First-principles data

According to DFT-r2SCAN, a Be-for-La substitution (Be(La)) in rhombohedral perovskite LaAlO3 has a nearest-neighbour distance dNN of Be (neighbour: O), charge +1 of 1.66 Å, a beryllium displacement from the lattice site in the +1 charge state of 1.20 Å, a nearest-neighbour distance dNN of Be (neighbour: O), charge 0 of 1.56 Å, a beryllium displacement from the lattice site in the 0 charge state of 1.38 Å, a nearest-neighbour distance dNN of Be (neighbour: O), charge -1 of 1.57 Å and a beryllium displacement from the lattice site in the -1 charge state of 1.35 Å.

At the DFT-HSE06 level, a Be-for-W substitution (Be(W)) in WO3 [P2_1/c] (remark: this charge state isn't settled) shows a nearest-neighbour distance dNN of Be (neighbour: O), charge -4 of 1.55 Å and a beryllium displacement from the lattice site in the -4 charge state of 0.85 Å.

At the DD-RSH-CAM level, a Be-for-Sn substitution (Be(Sn)) in Zn2SnO4 [P4_122] (remark: this charge state isn't settled) shows a nearest-neighbour distance dNN of Be (neighbour: O), charge -2 of 1.55 Å and a beryllium displacement from the lattice site in the -2 charge state of 0.88 Å.